Calculated properties

Ba2Cd2Sb3 (C2/m), (111) surface, ending in Ba over Cd, from the bulk band edges by HSE06 -> conduction band minimum below the vacuum level 2.61 eV
Al₃N₄Sc (Cm), Al-site vacancy (VAl), at (0.24, 0, 0.9), Wyckoff 2a by r2SCAN with HSE06 band edges -> (3+/2+) thermodynamic transition level above the valence band edge 1.24 eV, (3+/2+) thermodynamic transition level below the conduction band edge 3.79 eV, acceptor ionization energy (0/−) 1.83 eV, (0/−) thermodynamic transition level below the conduction band edge 3.20 eV, (−/2−) thermodynamic transition level above the valence band edge 2.28 eV, (−/2−) thermodynamic transition level below the conduction band edge 2.75 eV
CaSnO3 (R-3), Li on Ca's site by HSE06 -> (+/0) thermodynamic transition level above the valence band edge 0.75 eV, donor ionization energy (+/0) 4.05 eV, acceptor ionization energy (0/−) 0.83 eV, (0/−) thermodynamic transition level below the conduction band edge 3.97 eV
wurtzite GaN (P63mc), Zn on Ga's site next to interstitial H by HSE06 -> E_bind for (Zn_Ga–Hᵢ)⁰ from Zn_Ga⁻ + Hᵢ⁺ (positive = bound) 1.30 eV
FeSe₂ (Pa3̄), substitutional F impurity at the Se site (FSe) by r2SCAN with HSE06 band edges -> zero-phonon line for hole capture in charge state 0 1.23 eV, structural relaxation energy after a defect of charge 0 captures a hole 0.14 eV, average phonon energy ⟨ħω⟩ for hole trapping at a defect of charge 0 30 meV, lower limit of the Huang-Rhys parameter for hole capture at q = 0 4.7, classical barrier height E_b for nonradiative h⁺ capture at q = 0 2.14 eV, luminescence peak if a centre of charge 0 captures a hole radiatively 1.09 eV
C₂H₁₀Ce₂F₁₀N₂ (C2/c), neutral H-site vacancy (VH), 8f (0.06, 0.02, 0.64), under hydrogen-rich growth conditions by r2SCAN+rVV10 -> defect formation enthalpy ΔH_f 0.56 eV
thortveitite-type As₂Mg₂O₇ (111) surface (C2/m), O-terminated, with O and Mg beneath, from the bulk band edges by HSE06 -> E_vac − E_VBM 8.67 eV
CdZnTe2 (Cm), Li on Zn's site, site 2a at 0.49 0 0.49, in the growth that favours it most by r2SCAN+rVV10 with HSE06 band edges -> defect formation energy at mid-gap -0.06 eV
SnSiSe3 (P21/c), Se on Si's site by r2SCAN+rVV10 with HSE06 band edges (remark: further charges may be stable) -> (3−/4−) thermodynamic transition level above the valence band edge 1.35 eV, (3−/4−) thermodynamic transition level below the conduction band edge 0.86 eV
zinc-blende GaAs (F-43m), Sn on Ga's site next to a vacancy of Ga by r²SCAN (remark: Sn_Ga–v_Ga can rearrange into a lower defect) -> minimum computed energy of the pair at 5.67 Å relative to the pair at its shortest separation (total charge -2) 0.27 eV
O₃V₂ (110) surface (Iba2), V-terminated, with 3 O beneath, from the bulk band edges by r2SCAN+U -> E_vac − E_VBM 4.39 eV
BaPt2O6 (P-31m), (0001) surface, ending in half a plane of Ba over 3 O by r²SCAN -> isotropic surface stress f (tensile positive) -0.4 N/m
Ag₃AuBa₆ (P2₁/m) by r²SCAN -> mean atomic volume 42.7 Å³/atom
CsOH·2H2O (Pca21), interstitial Li by r2SCAN with HSE06 band edges (remark: further charges may be stable) -> zero-phonon line for hole capture in charge state 0 4.82 eV, structural relaxation energy after a defect of charge 0 captures a hole 3.65 eV, average phonon energy ⟨ħω⟩ for hole trapping at a defect of charge 0 174 meV, classical barrier height E_b for nonradiative h⁺ capture at q = 0 0.09 eV
Sr2FeNbO6 (Fm-3m), (111) surface, ending in half a plane of Fe over SrO3 by r2SCAN+U -> atom-projected moment m of the Fe atoms closest to the surface 3.47 Bohr magnetons
γ-MnO₂ (001) surface (C2/m), O-terminated, with Mn beneath, from the bulk band edges by HSE06 -> conduction band minimum below the vacuum level 6.42 eV [experiment: MnO2 (β, P42/mnm): electron affinity = 5.29 eV (pyrolytic, high vacuum after heat treatment)]